Computed values

Q: What does r2SCAN+U give for the barium cerium oxide Ba2Ce2O5 (space group C2/m)?
A: The nearest-neighbour bond length d(Ce–O) is 2.35 angstrom and the nearest-neighbour bond length d(Ba–O) is 2.66 angstrom.

Q: What does r2SCAN+rVV10 give for Ba3Ca2Bi4 intermetallic (space group C2/m)?
A: The smallest bismuth–bismuth separation d_min is 3.05 angstrom, the nearest-neighbour bond length d(Ca–Bi) is 3.10 angstrom and the nearest-neighbour bond length d(Ba–Bi) is 3.49 angstrom.

Q: What does r²SCAN give for Na2PaUO6 (space group P21/c)?
A: The nearest-neighbour bond length d(U–O) is 2.15 angstrom, the nearest-neighbour bond length d(Pa–O) is 2.18 angstrom and the nearest-neighbour bond length d(Na–O) is 2.38 angstrom.

Q: What does r2SCAN+U give for the potassium barium titanium fluoride KBaTiF6 (space group C2/c)?
A: The nearest-neighbour bond length d(Ti–F) is 1.97 angstrom, the nearest-neighbour bond length d(K–F) is 2.57 angstrom and the nearest-neighbour bond length d(Ba–F) is 2.61 angstrom.

Q: What does r2SCAN+U+rVV10 give for KLi2MnBr6 (space group P-1)?
A: The nearest-neighbour bond length d(Mn–Br) is 2.49 angstrom, the nearest-neighbour bond length d(Li–Br) is 2.58 angstrom and the nearest-neighbour bond length d(K–Br) is 3.21 angstrom.

Task: estimate the r2SCAN+rVV10 result for C14H9IN4O2 (space group P-1).
Answer: nearest-neighbour bond length d(C–H) 1.08 angstrom, nearest-neighbour bond length d(O–N) 1.23 angstrom, smallest nitrogen–nitrogen separation d_min 1.29 angstrom, nearest-neighbour bond length d(C–N) 1.35 angstrom, smallest carbon–carbon separation d_min 1.38 angstrom and nearest-neighbour bond length d(C–I) 2.11 angstrom

Q: What does r2SCAN+U give for the thallium strontium plutonium bromide TlSr2PuBr8 (space group P2/m)?
A: The nearest-neighbour bond length d(Pu–Br) is 2.86 angstrom, the nearest-neighbour bond length d(Sr–Br) is 3.00 angstrom and the nearest-neighbour bond length d(Tl–Br) is 3.20 angstrom.

Task: estimate the r²SCAN result for CaPdAgIn intermetallic (space group F-43m).
Answer: nearest-neighbour bond length d(Ag–In) 2.97 angstrom, nearest-neighbour bond length d(Ca–Pd) 2.97 angstrom and nearest-neighbour bond length d(Pd–In) 2.97 angstrom

Task: estimate the r²SCAN result for the magnesium rhodium zinc boride Mg2Rh4Zn2B (space group I4/mmm).
Answer: nearest-neighbour bond length d(Rh–B) 2.03 angstrom, nearest-neighbour bond length d(Zn–B) 2.10 angstrom and nearest-neighbour bond length d(Mg–Rh) 2.75 angstrom

Task: estimate the r²SCAN result for Sr4CaF10 (space group I4/m).
Answer: nearest-neighbour bond length d(Ca–F) 2.40 angstrom and nearest-neighbour bond length d(Sr–F) 2.49 angstrom

Task: estimate the r²SCAN result for YZr2Ir3 intermetallic (space group P4/mmm).
Answer: nearest-neighbour bond length d(Zr–Ir) 2.76 angstrom and nearest-neighbour bond length d(Y–Ir) 3.08 angstrom

Q: What does r²SCAN give for ScTiCo2 intermetallic (space group Fm-3m)?
A: The nearest-neighbour bond length d(Sc–Co) is 2.65 angstrom and the nearest-neighbour bond length d(Ti–Co) is 2.65 angstrom.

Q: What does r2SCAN+rVV10 give for KPuTeCl2 (space group Cmcm)?
A: The nearest-neighbour bond length d(Pu–Cl) is 2.68 angstrom, the nearest-neighbour bond length d(K–Cl) is 3.13 angstrom and the nearest-neighbour bond length d(Pu–Te) is 3.14 angstrom.

Q: What does r2SCAN+U give for the thallium copper fluoride TlCu2F4 (space group C2/c)?
A: The nearest-neighbour bond length d(Cu–F) is 1.90 angstrom and the nearest-neighbour bond length d(Tl–F) is 2.75 angstrom.

Q: What does r²SCAN give for ThRuOsGe2 (space group I-4m2)?
A: The nearest-neighbour bond length d(Os–Ge) is 2.45 angstrom, the nearest-neighbour bond length d(Ru–Ge) is 2.45 angstrom and the nearest-neighbour bond length d(Th–Ru) is 3.28 angstrom.

Q: What does r²SCAN give for CsRb2CdH5 (space group I4/mcm)?
A: The nearest-neighbour bond length d(Cd–H) is 1.84 angstrom, the nearest-neighbour bond length d(Rb–H) is 2.95 angstrom and the nearest-neighbour bond length d(Cs–H) is 3.08 angstrom.

Q: What does r²SCAN give for the platinum indium antimonide Pt2InSb (space group Pbcm)?
A: The nearest-neighbour bond length d(Pt–Sb) is 2.71 angstrom and the nearest-neighbour bond length d(Pt–In) is 2.76 angstrom.

Q: What does r²SCAN give for La4Pt5Au2 (space group P2/m)?
A: The nearest-neighbour bond length d(Pt–Au) is 2.73 angstrom, the smallest platinum–platinum separation d_min is 2.74 angstrom and the nearest-neighbour bond length d(La–Pt) is 2.93 angstrom.

Q: What does r²SCAN give for SrPtAuSn2 intermetallic (space group P4/nmm)?
A: The nearest-neighbour bond length d(Pt–Sn) is 2.63 angstrom, the nearest-neighbour bond length d(Au–Sn) is 2.78 angstrom and the nearest-neighbour bond length d(Sr–Sn) is 3.54 angstrom.

Q: What does r²SCAN give for SrPtGa2 intermetallic (space group Cmcm)?
A: The nearest-neighbour bond length d(Pt–Ga) is 2.58 angstrom and the nearest-neighbour bond length d(Sr–Pt) is 3.09 angstrom.

Task: estimate the r2SCAN+rVV10 result for C5H18Cl3N5O3RuS (space group P21).
Answer: nearest-neighbour bond length d(C–Cl) 1.72 angstrom, nearest-neighbour bond length d(Ru–S) 2.10 angstrom and nearest-neighbour bond length d(H–Cl) 2.12 angstrom

Q: What does r²SCAN give for the magnesium zinc silicide Mg14ZnSi (space group Amm2)?
A: The nearest-neighbour bond length d(Mg–Si) is 2.92 angstrom, the nearest-neighbour bond length d(Mg–Zn) is 2.92 angstrom and the smallest magnesium–magnesium separation d_min is 3.03 angstrom.

Q: What does r²SCAN give for TiTaFe2 intermetallic (space group Fm-3m)?
A: The nearest-neighbour bond length d(Ta–Fe) is 2.61 angstrom and the nearest-neighbour bond length d(Ti–Fe) is 2.61 angstrom.

Task: estimate the r2SCAN+rVV10 result for the barium lead phosphide BaPb2P2 (space group R-3m).
Answer: nearest-neighbour bond length d(Pb–P) 2.81 angstrom and nearest-neighbour bond length d(Ba–P) 3.20 angstrom

Q: What does r²SCAN give for Ni2PdPt2 intermetallic (space group C2/m)?
A: The smallest nickel–nickel separation d_min is 2.56 angstrom, the nearest-neighbour bond length d(Ni–Pt) is 2.59 angstrom and the nearest-neighbour bond length d(Ni–Pd) is 2.66 angstrom.

Task: estimate the r²SCAN result for Ni5GaB (space group P4/mmm).
Answer: nearest-neighbour bond length d(Ni–B) 2.09 angstrom and nearest-neighbour bond length d(Ni–Ga) 2.45 angstrom

Q: What does r²SCAN give for Pd6CuZn2 intermetallic (space group Fmmm)?
A: The nearest-neighbour bond length d(Pd–Zn) is 2.56 angstrom and the nearest-neighbour bond length d(Pd–Cu) is 2.59 angstrom.

Q: What does r²SCAN give for BiSbO4 (space group Cmcm)?
A: The nearest-neighbour bond length d(Sb–O) is 1.91 angstrom and the nearest-neighbour bond length d(Bi–O) is 2.27 angstrom.

Q: What does r2SCAN+rVV10 give for Tl3TmSb2Se6 (space group C2/m)?
A: The nearest-neighbour bond length d(Tm–Se) is 2.83 angstrom, the nearest-neighbour bond length d(Sb–Se) is 2.87 angstrom and the nearest-neighbour bond length d(Tl–Se) is 3.24 angstrom.

Task: estimate the r2SCAN+U result for Fr2VOF4·H2O (space group C2/c).
Answer: nearest-neighbour bond length d(O–H) 0.98 angstrom, nearest-neighbour bond length d(V–O) 1.62 angstrom, nearest-neighbour bond length d(H–F) 1.72 angstrom, nearest-neighbour bond length d(V–F) 1.92 angstrom and nearest-neighbour bond length d(Fr–F) 3.01 angstrom

Task: estimate the r²SCAN result for the sodium thallium yttrium fluoride NaTl2YF6 (space group C2/m).
Answer: nearest-neighbour bond length d(Y–F) 2.17 angstrom, nearest-neighbour bond length d(Na–F) 2.28 angstrom and nearest-neighbour bond length d(Tl–F) 2.82 angstrom

Task: estimate the r2SCAN+U result for ZnFeO(AsO4) (space group P212121).
Answer: nearest-neighbour bond length d(As–O) 1.67 angstrom, nearest-neighbour bond length d(Fe–O) 1.88 angstrom and nearest-neighbour bond length d(Zn–O) 1.88 angstrom